DFT results

We ran optB88-vdW//r2SCAN+rVV10 on the reaction O-H* + Ru(tmm)(CO)3 → O-Ru(CO)3(tmm·H)* (Ru(tmm)(CO)3 = tricarbonyl(trimethylenemethane)ruthenium) at a full inhibitor layer of benzoic acid (bound by PhCOOH + OH* → C7H5O2* + H2O; 0.7 per nm²) on methylated amorphous SiO2 with 2.8 × 10¹⁴ Si-CH3/cm² and 1.4 × 10¹⁴ OH/cm² (SiOCH model) (cell footprint 1.45 nm²) (remark: not checked against measurements; one patch of a glass that a learned potential made; the slab may have a lower form) and found that its E_TS − E(separated reactants) is 1.01 eV, its E_a from the adsorbed state is 1.81 eV, its E_TS(inhibited) − E_TS(uninhibited), each at its best site is 0.78 eV and its adsorbed-product state energy with respect to the isolated reactants is 0.11 eV.